{"formula": "fluorite-type CoSi2", "sg": "Fm-3m", "case": "(111)-oriented surface, d_slab = 6.1 Å", "xc": "PW91", "workfunction [eV]": 5.1, "observed": "CoSi2 (Fm-3m): work function = 4.4 eV"}
{"formula": "Ge2P2Te", "sg": "P-3m1", "case": "isolated sheet, 2L", "xc": "r2SCAN+D3(BJ)", "workfunction [eV]": 5.2}
{"formula": "Co", "case": "slab model of the (111) surface, thickness ≈ 8 Å, Rh substituted for the outermost Co", "xc": "PBE+rVV10L", "workfunction [eV]": 5.3}
{"formula": "TiIrO4", "sg": "Cmmm", "case": "(100)-oriented surface, d_slab = 12.8 Å", "xc": "PBEsol+U", "workfunction [eV]": 5.9}
{"formula": "CoNiSi", "sg": "Pnma", "case": "(100)-oriented surface, d_slab = 9.8 Å", "xc": "GGA-PBEsol", "workfunction [eV]": 4.4}
{"formula": "Ru2Pt", "sg": "Immm", "case": "(001)-oriented surface, d_slab = 8.2 Å", "xc": "GGA-PBEsol", "workfunction [eV]": 4.4}
{"formula": "AuBi2", "sg": "Fm-3m", "case": "(111) surface, 16.4 Å film", "xc": "GGA-PBE", "workfunction [eV]": 4.1}
{"formula": "AlGaP2", "sg": "Pmmn", "case": "(001)-oriented surface, d_slab = 21.6 Å", "xc": "GGA-PBEsol", "workfunction [eV]": 5.0}
{"formula": "TaW2", "sg": "Fmmm", "case": "(001)-oriented surface, d_slab = 6.8 Å", "xc": "GGA-PBEsol", "workfunction [eV]": 5.0}
{"formula": "C54-TiSi2", "case": "(001)-oriented surface, d_slab = 10.6 Å", "xc": "DFT-LDA", "workfunction [eV]": 3.9, "observed": "TiSi2 (Fddd): work function = 4 eV"}
{"formula": "rock-salt TiN", "sg": "Fm-3m", "case": "(001) surface, 6.4 Å film", "xc": "GGA-PBE", "workfunction [eV]": 2.9, "observed": "TiN (Fm-3m): work function = 4.7 eV"}
{"formula": "Y2Pd2Pb", "sg": "P4/mbm", "case": "(100)-oriented surface, d_slab = 11.6 Å", "xc": "r2SCAN+rVV10", "workfunction [eV]": 3.1}
{"formula": "Ta2NbC3", "sg": "Immm", "case": "(010)-oriented surface, d_slab = 9.0 Å", "xc": "DFT-LDA", "workfunction [eV]": 3.8}
{"formula": "Nb2Cr2CN", "sg": "P21/m", "case": "(010)-oriented surface, d_slab = 4.6 Å", "xc": "GGA-PBEsol", "remark": "doubtful", "workfunction [eV]": 4.1}
{"formula": "MgLaHg2", "sg": "Fm-3m", "case": "(110)-oriented surface, d_slab = 7.9 Å", "xc": "GGA-PBE", "workfunction [eV]": 3.5}
{"formula": "YVAs4", "sg": "Pmn21", "case": "(100)-oriented surface, d_slab = 3.5 Å", "xc": "DFT-LDA", "workfunction [eV]": 4.5}
{"formula": "TaW2Mo", "sg": "Cmm2", "case": "(010)-oriented surface, d_slab = 11.3 Å", "xc": "DFT-LDA", "workfunction [eV]": 5.0}
{"formula": "bcc Au", "case": "(111)-oriented surface, d_slab = 3.7 Å", "xc": "GGA-PBEsol", "workfunction [eV]": 5.2, "observed": "Au (Fm-3m): work function = 5.3 eV (single crystal, (111) face)"}
{"formula": "HfTiSi2", "sg": "Pmc21", "case": "(010) surface, 15.3 Å film", "xc": "RPBE", "workfunction [eV]": 3.5}
{"formula": "TiAl2", "sg": "I41/amd", "case": "(001) surface, 18.1 Å film", "xc": "GGA-PBEsol", "workfunction [eV]": 4.3}
{"formula": "MnNi2", "case": "slab model of the (110) surface, thickness ≈ 8 Å, Li substituted for the outermost Ni", "xc": "GGA-PBE", "workfunction [eV]": 3.5}
{"formula": "NbRh", "case": "slab model of the (110) surface, thickness ≈ 8 Å, Cu substituted for the outermost Rh", "xc": "GGA-PBEsol", "workfunction [eV]": 4.1}
{"formula": "Fe", "case": "(001) film, about 7 Å thick, with Co for the outermost Fe", "xc": "WC", "workfunction [eV]": 3.4}
{"formula": "GeSb2Te4", "case": "neutral missing Sb atom (VSb) (site 1 of 2) in a sheet, supercell size: 28 atoms", "xc": "LAK", "remark": "doubtful", "workfunction [eV]": 5.0}
{"formula": "hcp Ag", "sg": "P63/mmc", "case": "(10-10)-oriented surface, d_slab = 9.9 Å", "xc": "GGA-PBE", "workfunction [eV]": 4.4, "observed": "Ag (phase not stated): work function = 4.6 eV (polycrystal, Richardson value with fitted prefactor, thermionic emission)"}
{"formula": "HfSiS", "sg": "P4/nmm", "case": "(100)-oriented surface, d_slab = 3.5 Å", "xc": "WC", "workfunction [eV]": 4.5}
{"formula": "NiAs-type PtSn", "case": "(11-20)-oriented surface, d_slab = 8.2 Å", "xc": "GGA-PBEsol", "workfunction [eV]": 4.7}
{"formula": "AuCu", "case": "slab model of the (110) surface, ca. 10 Å thick", "xc": "GGA-PBE", "workfunction [eV]": 4.8}
{"formula": "AgSb2AlSe5", "sg": "P3m1", "case": "isolated sheet, number of layers: 1", "xc": "DFT-LDA", "remark": "doubtful", "workfunction [eV]": 4.4}
{"formula": "Ni2InBi", "sg": "Pmn21", "case": "(100)-oriented surface, d_slab = 4.0 Å", "xc": "r²SCAN", "workfunction [eV]": 4.1}
{"formula": "MnFe2Co", "sg": "Imm2", "case": "(010)-oriented surface, d_slab = 4.0 Å", "xc": "r²SCAN", "workfunction [eV]": 4.7}
{"formula": "InSn", "sg": "Cmme", "case": "(010)-oriented surface, d_slab = 9.3 Å", "xc": "r²SCAN", "workfunction [eV]": 4.1}